DFT results

Calculations on a neutral missing fluorine atom (2-fold site) in CuTlF3 (I4/mcm) (30-atom host supercell) with DFT (PBEsol) yield a mean density of states in a window of roughly ±0.4 eV centred on E_F of 0.316 states/eV per atom.

Calculations on MnSe2O5(001) (C2/c) (5.1 Å thin film) with r2SCAN meta-GGA yield an electron affinity (EA) of 2.80 eV.

Calculations on Sn2Pd3Mg2(11-20) (R3m) (9.0 Å thin film) with HSE06 hybrid DFT (remark: doubtful: it includes the strain energy of another functional's geometry) yield an E_surf of 0.98 J m-2.

With vdW-DF2, we obtain for a nanosheet of GaSe2 an ionization potential of 5.06 eV.

Calculations on TiAg4 (I4/m) with OFR2 (remark: doubtful: it includes the strain energy of another functional's geometry) yield a heat of formation of 0.04 eV/atom.

With sX-LDA, we obtain for AlIn4P4Sb(11-20) (Cm) (8.4 Å thin film) a calculated VBM–CBM gap of 1.40 eV.

With DFT (PBEsol), we obtain for AlAu2La2(100) (P4/mbm) (11.8 Å thin film) a mean density of states in a window of roughly ±0.2 eV centred on E_F of 0.737 states/eV per atom.

With HSE06 hybrid DFT, we obtain for In8TeSeS2 (Cm) a mean density of states in a window of roughly ±0.4 eV centred on E_F of 0.220 states/eV per atom.

With HSE06 hybrid DFT, we obtain for Ga3B2P3Sb2(11-20) (R3m) (3.8 Å thin film) an electron affinity (EA) of 3.74 eV.

Calculations on a zirconium-on-niobium substitution (site 1 of 2) in Mo8W5Nb3 (Cmmm) (16.7% Zr substitution) with r2SCAN meta-GGA yield a mean density of states in a window of roughly ±0.4 eV centred on E_F of 0.507 states/eV per atom.

With HSE06 hybrid DFT, we obtain for ZnMg2N2(110) (I4/mmm) (13.3 Å thin film) an ionization potential of 4.84 eV.

With HISS, we obtain for Al2Hf3(100) (P42/mnm) (11.2 Å thin film) a mean density of states in a window of roughly ±0.2 eV centred on E_F of 0.698 states/eV per atom.